## a-Al$_{0.6}$Ta$_{0.4}$O$_{1.9}$/single-layer molybdenum disulfide
r²SCAN with hybrid band edges results
remark: a learned potential made the glass; this method failed its lab check
electron barrier height: 1.763 eV
hole barrier height: 2.636 eV

## CoSn2 on c-BN(001)
r²SCAN with HSE06 band edges results
remark: this method failed its lab check
Schottky barrier Φ$_{n}$: 3.45 eV
Schottky barrier Φ$_{p}$: 2.33 eV